First-principles data

formula & symmetry & case & measured & method & remark & surface energy [J/m²] \\
\hline
rhombohedral Cu3InO2 & R-3m, rhombohedral & (0001) facet, slab thickness = 9.8 Å & - & PBE+U & doubtful: it includes the strain energy of another functional's geometry & 0.24 \\
monoclinic RhRu5 & C2/m, monoclinic & (100) facet, slab thickness = 6.5 Å & - & r2SCAN & doubtful: it includes the strain energy of another functional's geometry & 2.61 \\
rutile-type WO2 & - & (110) facet, slab thickness = 7.0 Å & - & PBE & - & 1.43 \\
hcp Fe & P63/mmc & (0001) surface, 9.5 Å film & Fe (Im-3m): mean surface energy 2 J/m² (rounded value) & PBEsol & doubtful: it includes the strain energy of another functional's geometry & 3.36 \\